compound	space group	system	functional	intraband plasma energy ħω_p [eV]
BaMg₇Hg₂	P4/mmm, No. 123	wavelength: 633, thickness: 10	PBEsol, from the optical spectrum	5.72
Pt₄Cd₃Ge₅	P4̄3m, No. 215	wavelength: 633, thickness: 10	PBEsol, from the optical spectrum	5.44
Ca₂In	Pnma, No. 62	-	r2SCAN, from the optical spectrum	1.98
Y₅S₇	C2/m, No. 12	-	r2SCAN, from the optical spectrum	2.15
HfSiTe	P4/nmm, No. 129	wavelength: 633, thickness: 10	PBEsol, from the optical spectrum	3.35
Pt3CuAl8	I4/mmm	wavelength: 532, thickness: 10	r2SCAN, from the optical spectrum	7.29
LiCuAl2	P4/mmm	-	r2SCAN, from the optical spectrum	7.78
Ni₃GaAl₄Si	P3m1, No. 156	-	r2SCAN, from the optical spectrum	6.74
BaRe₂P₂	I4/mmm, No. 139	wavelength: 532, thickness: 10	PBEsol, from the optical spectrum	4.45
CaNiGa₂	Cmcm, No. 63	-	r2SCAN, from the optical spectrum	5.03
CaGe₄Sb₃Te₂	R3̄m, No. 166	-	r2SCAN, from the optical spectrum	3.56
ordered Ca₂Mg₀.₅Hg₂.₅	P4/mmm, No. 123	-	r2SCAN, from the optical spectrum	6.09
NiTe₂	Pa3̄, No. 205	wavelength: 250, thickness: 10	PBEsol, from the optical spectrum	3.06
Rb4HCl2	R-3m	-	r2SCAN, from the optical spectrum	1.73
BaPtAu2	Cmcm	wavelength: 633, thickness: 10	PBE, from the optical spectrum	3.42
SrTl	Pm3̄m, No. 221	wavelength: 633, thickness: 10	r2SCAN, from the optical spectrum	5.92
Ti3Te	Pm-3n	-	r2SCAN+rVV10, from the optical spectrum	3.55
ZnAl	R3̄m, No. 166	-	r2SCAN, from the optical spectrum	10.43
Ta₅Mo₂	I4/mmm, No. 139	-	r2SCAN, from the optical spectrum	7.11
PtSbS	P2₁3, No. 198	-	r2SCAN, from the optical spectrum	2.65
ThSb₂	P4/nmm, No. 129	-	r2SCAN+rVV10, from the optical spectrum	4.53
Hg₃IrF₆	P3̄1m, No. 162	-	r2SCAN, from the optical spectrum	3.87
ThB2	P6/mmm	-	r2SCAN, from the optical spectrum	4.51
Lu₄PtTe₄	P4̄3m, No. 215	-	r2SCAN+rVV10, from the optical spectrum	3.69
Pd₅AlI₂	I4/mmm, No. 139	-	r2SCAN, from the optical spectrum	2.16
BaHgIn	Imm2, No. 44	-	r2SCAN, from the optical spectrum	2.47
SrAs₂	I4/mmm, No. 139	-	r2SCAN+rVV10, from the optical spectrum	6.87
K₉Ca₃Rh₄Si₄	P4/mmm, No. 123	-	r2SCAN, from the optical spectrum	3.07
NaCu₆Se₄	R3̄m, No. 166	-	r2SCAN+rVV10, from the optical spectrum	2.07
BaMg2Si2	I4/mmm	-	r2SCAN, from the optical spectrum	1.98
SrIrGe₃	I4mm, No. 107	wavelength: 532, thickness: 10	PBEsol, from the optical spectrum	4.06
Ba4PdHg3	Im-3m	-	r2SCAN+rVV10, from the optical spectrum	4.42